PBE+D3 predicts that a two-dimensional crystal of AlBN2 has an ionization potential of 5.29 eV.

DFT (PBEsol) gives AlGa3P3Sb in P3m1, #156 a calculated gap between filled and empty levels of 0.000 eV.

DFT-LDA gives GaB3Sb2P2 in Cmm2, #35 a formation energy of 0.17 eV per atom.

DFT (PBEsol) gives neutral F at an interstitial site in trigermanium tetranitride (Ge3N4) in I-43d, #220 (28-atom cell, from the pure elements) a formation energy of 1.06 eV.